amorphous In-Ga-Zn oxide (In:Ga:Zn = 4:2:3), O atom (bonded to 3 In and 1 Zn at 2.16 to 2.32 Å), defect-free, quenched sample 5
functional: LAK on r2SCAN geometries
remark: such values missed their lab check; a learned potential made the glass
nuclear quadrupole coupling constant C_Q of ¹⁷O: 3.42 MHz

HCN on Co/Si-terminated CoSi(100)
functional: detailed balance with unit sticking on RPBE//rev-vdW-DF2
remark: the same calculation in rev-vdW-DF2 missed its lab check on binding energies
log10 k_des (s⁻¹) at 200 °C: 10.0
log10 k_des (s⁻¹) at 300 °C: 11.1
log10 k_des (s⁻¹) at 400 °C: 11.9

amorphous Si3N4 substrate (NH2 density 4.3/nm², NH density 4.3/nm²) after HF-eliminating chemisorption of the WF6 precursor on N-H* to give N-WF5*, H2 adsorbed, 1.16 nm² supercell
functional: transition-state theory on r2SCAN+rVV10
remark: not checked against measurements; one patch of a glass that a learned potential made; the precursor's own reaction is doubtful; the slab has a lower form
lg(A/s⁻¹) for desorption of the undissociated molecule, T = 250 °C: 12.9
150 °C rate constant for desorption as the intact molecule, as log10(k/s⁻¹): 12.9
250 °C rate constant for desorption as the intact molecule, as log10(k/s⁻¹): 12.9
350 °C rate constant for desorption as the intact molecule, as log10(k/s⁻¹): 12.9
450 °C rate constant for desorption as the intact molecule, as log10(k/s⁻¹): 12.9

bimolecular gas-phase abstraction step SiH3 + WF6 → SiH3F + WF5
functional: ωB97X-D3(BJ)
ΔS‡ (298 K, 1 bar, doublet path, vs. separated reactants): -123.6 J/(mol K)
ZPE contribution to ΔH‡ relative to the separated reactants on the doublet surface: 3.0 kJ/mol